Calculated properties

We ran DFT-PBEsol on antipolar o-Hf<sub>0.5</sub>Zr<sub>0.5</sub>O<sub>2</sub> (Pbca) with 6.25% Mn cation substitution compensated by 3.12% vacancies on the O sublattice (stress-free, one quasi-random Hf15Zr15Mn2O62 cell) (remark: not checked against measurements) and found that its shortest edge of the pseudocubic cell is 4.998 Å, its middle edge of the pseudocubic cell is 5.081 Å and its longest edge of the pseudocubic cell is 5.227 Å.
When Te<sub>O</sub> in β-gallium oxide (on the O site with 3 Ga neighbours at a mean 1.91 Å, net spin 0 μB at charge +6 and 1 μB at charge +5, in a metastable form at charge +6) is calculated with DD-r2SCAN (remark: it has rearranged away from the named sites; the same atoms are lower as another defect; one charge is never the lowest (negative U); an unsure charge correction), the transition level above valence band (+6/+5) is 2.21 eV and the transition level below conduction band (+6/+5) is 3.33 eV.
When a Ga atom (bonded to 4 O at 1.83 to 1.90 Å) in amorphous Ga-Zn oxide (Ga:Zn = 2:1) (defect-free, quenched sample 2) is calculated with r2SCAN with semicore states (remark: such values missed their lab check; a learned potential made the glass), the quadrupole coupling C_Q of ⁷¹Ga is -16.6 MHz.
When the gas-phase reaction AsF3 + NH3 → AsF2(NH2) + HF is calculated with r2SCAN-D4//PBE0-D3(BJ) (remark: not checked against measurements), the reaction enthalpy at 298 K is 48.9 kJ/mol.
We ran HSE06 on r2SCAN+rVV10 geometries on monoclinic (P21/c) ZrO2 with La on 6.25% of the cation sites, Gd on 6.25% of the cation sites and compensating vacancies on 3.12% of the O sites (stress-free, one quasi-random Zr28La2Gd2O62 cell) (remark: not checked against measurements; 4f levels left out) and found that its calculated band gap (counting any defect levels) is 5.32 eV.
We ran r2SCAN on r2SCAN+rVV10 geometries on an I atom (in H2ISi; bonded to Si; accepting an H bond from O) of the adsorbed product of the step O-H* + SiH2I2 → O-SiH2I* + HI on amorphous SiO2 with 4.1 OH per nm² (coverage 0.69 per nm²) (remark: one small patch, and a learned potential made the glass; the surface is metastable, as it has a lower form; the product may have lower forms) and found that its Bader charge of I (ground state) is -0.57 e, its Bader charge of I (with the core hole, counting its charge) is 0.14 e and its adsorbate's gain of Bader electrons with the core hole (which overstates the charge transfer) is 0.13.
We ran vdW-DF2 on thiophene adsorbed on bare Rh(111) (coverage 1.01 per nm², intact) (remark: the same calculation in r2SCAN+rVV10 missed its lab check; at best metastable, as a reacted form is lower in r2SCAN+rVV10) and found that its adsorption energy (negative if bound) is -1.20 eV.
When the ionizing electron–Cd(OH)<sub>2</sub> collision in the gas phase that yields the Cd(OH) cation, a neutral OH fragment and 2 free electrons is calculated with B2GP-PLYP-D3(BJ)//ωB97X-D3(BJ) (remark: not checked against measurements), the thermochemical threshold energy at 0 K is 11.82 eV.
We ran RPBE on rescaled rev-vdW-DF2 geometries on Al-terminated Al<sub>3</sub>Ti(110) with one Ti atom 1.3 Å below the surface replaced by In (In relaxes off the site) (remark: the same calculation in rev-vdW-DF2 missed its lab check on pure metals; not fully relaxed) and found that its substitution energy (In taken from gaseous InH3 minus 3/2 H2, Ti returned to solid Ti) is 0.00 eV and its segregation energy (from the like site 4.0 Å deep, negative if this site is favored) is -0.47 eV.
We ran harmonic transition-state theory on rev-vdW-DF2 on the reaction NiCp(NO)* → Ni(Cp)* + NO* on Al/Ni-terminated NiAl(110) (remark: this method missed its lab check on barriers) and found that its log10 of the forward rate constant in s⁻¹ (200 °C) is 7.1, its log10 of the forward rate constant in s⁻¹ (300 °C) is 8.2, its log10 of the forward rate constant in s⁻¹ (400 °C) is 8.9, its log10 of the backward rate constant in s⁻¹ (300 °C, per site at unit coverages) is 7.9 and its log10 of the reaction probability per collision from the gas (300 °C) is 0.0.
We ran harmonic transition-state theory on optB88-vdW//rev-vdW-DF2 on BH<sub>2</sub>F* dissociation to BH<sub>2</sub>* + F* at the (0001) surface of ruthenium (remark: the same calculation in rev-vdW-DF2 missed its lab check on barriers) and found that its log10 of the backward rate constant in s⁻¹ (300 °C, per site at unit coverages) is 9.1 and its log10 of the reaction probability per collision from the gas (300 °C) is 0.0.
We ran ωB97X-D3(BJ) on gaseous SnH3Et⁻ (doublet, anion of: ethyltrihydridotin) (remark: the ion is at best metastable) and found that its zero-point energy is 2.166 eV.
We ran DFT (r2SCAN) on an O atom (bonded to 2 In, 1 Ga and 1 Zn at 1.84 to 2.32 Å) in amorphous In-Ga-Zn-O (In:Ga:Zn = 3:1:1) (defect-free, quenched sample 3) (remark: such values missed their lab check; a learned potential made the glass) and found that its quadrupole coupling C_Q of ¹⁷O is -2.75 MHz and its field-gradient asymmetry η is 0.64.
When an isolated [100] wire in vacuum, 0.55 nm in diameter, of trimolybdenum silicide (space group No. 223) (8 atoms per repeat, as Mo6Si2) is calculated with DFT (r2SCAN) (remark: magnetic here, unlike the bulk, perhaps spuriously), the largest atomic magnetic moment is 0.83 μB, the lowest atomic magnetic moment (negative if opposed to the largest) is -0.21 μB and the net sum of the atomic magnetic moments (per 8-atom cell) is 1.44 μB.
When gaseous MoFCl (name: chlorofluoromolybdenum) is calculated with ωB97X-D3(BJ), the zero-point energy is 0.072 eV.
We ran DFT (r2SCAN) on an In atom (neighbours O at 2.03, 2.07, 2.17, 2.23 and 2.25 Å; nearest metal In at 3.01 Å; 2.63 Å from the defect) at an O vacancy (charge +1; the missing O was bonded to 4 In; nearest metals In at 2.0 Å, In at 2.4 Å, In at 2.6 Å, In at 2.6 Å and Zn at 3.3 Å) in amorphous In-Ga-Zn-O (In:Ga:Zn = 5:1:3) (remark: not checked against measurements; a learned potential made the glass; it may ionize in a larger cell; this method's Ga and In couplings were 30 to 70% too small in two measured radicals; the isotropic part lacks core polarization) and found that its isotropic ¹¹⁵In hyperfine coupling is 92.0 MHz, its principal ¹¹⁵In hyperfine value (smallest in size) is 81.0 MHz, its principal ¹¹⁵In hyperfine value (middle in size) is 85.0 MHz and its principal ¹¹⁵In hyperfine value (largest in size) is 109 MHz.